Calculated properties

Crystal	Space group	Case	Functional	Remark	Result
NbTaCuS4	P3m1	-	r2SCAN+rVV10	-	formation energy -1.09 eV per atom
CoCu2LaBa2O7	Pmmm	-	r2SCAN	-	nearest neighbours (Co–O) 1.76 Å; nearest neighbours (Cu–O) 1.96 Å; nearest neighbours (La–O) 2.52 Å; nearest neighbours (Ba–O) 2.80 Å
AlGaSr2Se5	Cmc21	hydrogen at an interstitial site (H_i), at the allowed chemical potentials that minimize its formation energy	r2SCAN+rVV10 with HSE06 band edges	further charges may be stable	formation energy with Fermi level in mid gap 1.59 eV
antifluorite Be2C	-	native beryllium interstitial (Be_i), at the allowed chemical potentials that minimize its formation energy	r2SCAN with HSE06 band edges	further charges may be stable	formation energy with Fermi level in mid gap 4.48 eV
La2Mn3Cu9P7	P-6	(10-10) surface, ending in CuP over Cu and La and, on the other side, ending in Cu over P	r2SCAN	-	mean surface energy 1.13 J/m²; mean tensile surface stress averaged over directions 1.5 N/m
wurtzite ZnSe	P63mc	Se on Zn's site	HSE06	-	transition level above valence band (-1/-2) 1.90 eV; transition level below conduction band (-1/-2) 0.56 eV
KC6O3NH2Cl2	P-1	potassium interstitial migration, ion charge: 1, path: the easiest	r2SCAN+rVV10 on a learned potential's paths	-	migration barrier 0.45 eV
ordered Hf0.5Zr0.5O2	Pc	fluorine–titanium complex (F_O–Ti_Hf), atomically ordered alloy	HSE06	-	binding energy (positive if they attract) (F_O(+1) + Ti_Hf(+1) → F_O–Ti_Hf(+2)) 0.17 eV; binding energy (positive if they attract) (F_O(+1) + Ti_Hf(0) → F_O–Ti_Hf(+1)) 0.16 eV; binding energy (positive if they attract) (F_O(+1) + Ti_Hf(-1) → F_O–Ti_Hf(0)) 0.50 eV; binding energy (positive if they attract) (F_O(+1) + Ti_Hf(-2) → F_O–Ti_Hf(-1)) 0.77 eV
CdGaON	Pca21	Si on Ga's site	DD-RSH-CAM	-	transition level above valence band (+1/0) 2.06 eV; transition level below conduction band (+1/0) 0.02 eV
orthorhombic SiS2	Ibam	titanium substitutional on silicon (Ti_Si), at the allowed chemical potentials that minimize its formation energy	r2SCAN+rVV10 with HSE06 band edges	-	formation energy with Fermi level in mid gap 0.89 eV
TbCoC2	Amm2	-	r2SCAN	-	formation energy -0.40 eV per atom
Y3Ge5	Fdd2	(101) surface, ending in Ge over Ge and Ge and, on the other side, ending in 2 Ge over Y	r2SCAN	-	mean surface energy 0.91 J/m²; mean tensile surface stress averaged over directions 1.5 N/m
NiCuSbS3	P212121	sulfur vacancy (V_S), 4a site at (0.21, 0.13, 0.91)	HSE06	further charges may be stable	transition level above valence band (+1/0) 0.31 eV; transition level below conduction band (+1/0) 1.11 eV
SrIn2O4	Pnma	In vacancy, site 4c at 0.07 0.25 0.39, in the growth that favours it most	r2SCAN with HSE06 band edges	further charges may be stable	formation energy with Fermi level in mid gap 4.00 eV
TmTlTe2	R-3m	(01-12) facet, Te termination above TlTm, from the bulk band edges	r2SCAN+rVV10	4f levels left out	electron affinity 4.05 eV
Hf3Ba2O8	C2/m	fluorine substitutional on oxygen (F_O), crystallographic position 8j, x/a = 0.09, y/b = 0.22, z/c = 0.89	r2SCAN with HSE06 band edges	further charges may be stable	unpaired electrons (charge +1) 0.00; unpaired electrons (charge 0) 1
Ca3Si8P14	P21/c	germanium substitutional on phosphorus (Ge_P), site 4e, (x, y, z) = (0.42, 0.68, 0.72), μ limit with the lowest defect E_form	r2SCAN with HSE06 band edges	-	formation energy with Fermi level in mid gap 0.89 eV
YAB (YAl3(BO3)4)	R32	(11-23) surface, ending in O over half a plane of O, Y (out of YO), half a plane of B, half a plane of O, half a plane of O, AlBO (out of Al2BO), O (out of 3 O) and O, from the bulk band edges	r2SCAN	-	ionization energy 7.48 eV
ZrGe	Pnma	(100) facet, Ge termination above Zr	r2SCAN	-	outer atoms move out from slab middle (Ge) -0.03 Å
AlAuTe2	Ibam	aluminum vacancy (V_Al)	r2SCAN+rVV10 with HSE06 band edges	-	unpaired electrons (charge +1) 0.00; unpaired electrons (charge 0) 1; unpaired electrons (charge -1) 0.00; unpaired electrons (charge -2) 1; unpaired electrons (charge -3) 0.00
Ca3Ti2O7	Cmc21	(100) surface, ending in O over Ca	r2SCAN	-	tensile surface stress averaged over directions 0.8 N/m
Ba2Y0.75Tm0.25RuO6	Fm-3m	random substitutional alloy	r2SCAN	-	mean nearest neighbour distances (Y–O) 2.22 Å; mean nearest neighbour distances (Tm–O) 2.19 Å
orthorhombic ScGdO3	-	(100) facet, 2 O termination above GdO	r2SCAN	-	outer atoms move out from slab middle (O) -0.30 Å
bixbyite Dy2O3	-	iron at an interstitial site (Fe_i)	HSE06	4f levels left out	transition level above valence band (0/-1) 5.22 eV; transition level below conduction band (0/-1) 0.27 eV